DFT results

crystal  space group  system  functional  remark  result
Al₃NP₂  P-4m2  -  DFT-LDA  doubtful  m_h* (harmonic average over directions) 0.342 m_0
Li₂YInSeS₃  Pm  -  HSE  -  calculated band gap 1.8 eV
orthorhombic iron ditelluride  -  at 1.5 gigapascals  r²SCAN  -  longest Te bond length in the first coordination shell 2.553 Å; relative change in volume ΔV/V_0 -1.478 %
W2IrPt  Cmmm  -  GGA-PBEsol  without LO-TO splitting  highest phonon wavenumber at q = 0 (without LO–TO splitting) 199 cm⁻¹
RhAg₃Zn₄  P4/mmm  -  DFT-LDA  -  density of states within about 0.2 eV of the Fermi energy 0.268 states/eV per atom
NaO  P63/mmc  at 3 GPa  r²SCAN  -  calculated smallest direct gap 2.606 eV
InGa3P2Sb2  Pm  -3% uniaxial strain along [100]  SevenNet-l3i5 (machine-learned potential)  -  lowest zone-centre optic mode frequency (negative when imaginary) 37.87 cm⁻¹
WMoSiGe3  Amm2  -  MS-B86bl  doubtful: it includes the strain energy of another functional's geometry  E_form -0.2 eV atom⁻¹
HfRu2B2  I4/mmm  -  MACE-MPA-0 (machine-learned potential)  -  shear modulus (VRH average) 66.89 GPa; Young's modulus (Voigt–Reuss–Hill average) 182.8 GPa; elastic stiffness c11 266.4 GPa; elastic stiffness c12 173.0 GPa; elastic stiffness c13 228.7 GPa; elastic stiffness c33 340.9 GPa
MgSnZn₂O₄  Pmm2  -  rVV10  without LO-TO splitting  highest phonon wavenumber at q = 0 (without LO–TO splitting) 556 cm⁻¹
ordered Ge₀.₂Si₀.₈C  I-4m2  same cell size and shape as SnSi₄C₅  r²SCAN  -  mean nearest-neighbour distance 1.937 Å; mean bond length between the Ge site and its 4 nearest neighbours 1.999 Å
TiMo₃S₅Se₃  P3m1  -  rVV10  -  volume per atom 20 Å³ per atom